Computed values

[binary-encounter-Bethe (BEB) theory on G0W0 levels//ωB97X-D3(BJ)] gaseous FeI2, name: iron diiodide (remark: not checked against measurements): electron-impact ionization rate coefficient (Maxwellian electrons, kT = 2 eV) = 7.3e-16 m³/s, electron-impact ionization rate coefficient (Maxwellian electrons, kT = 3 eV) = 5.3e-15 m³/s, electron-impact ionization rate coefficient (Maxwellian electrons, kT = 5 eV) = 3e-14 m³/s, electron-impact ionization rate coefficient (Maxwellian electrons, kT = 10 eV) = 1.3e-13 m³/s